Simulation summary

| Crystal | Case | Functional | Remark | Initial-state O 1s binding-energy shift (relative to its element's mean in the defect-free film) [eV] | Initial-state O 1s binding-energy shift (relative to the same atom without the defect) [eV] |
|---|---|---|---|---|---|
| InGaZnO4 in a low-density amorphous state at 5.24 g/cm³ | O atom (bonded to 3 In and 1 Zn; 3.41 Å from the defect) at an O vacancy (charge 0; the missing O was bonded to 1 In, 1 Ga and 1 Zn; nearest metals Ga at 1.4 Å, Zn at 1.8 Å, In at 2.2 Å, Zn at 3.0 Å and In at 3.5 Å) | r2SCAN meta-GGA | not checked against measurements; a learned potential made the glass; with the core hole its sign may differ | 0.05 | 0.06 |